DFT results

1. La₆CN₂ (space group P1̄), (110) face, slab thickness = 6.2 Å: HISS (remark: doubtful: it includes the strain energy of another functional's geometry) surface energy 0.71 J/m2